DFT results

Crystal	Space group	Functional	Heat of formation [eV atom⁻¹]
BaV8O21	P-1	r2SCAN+U	-2.41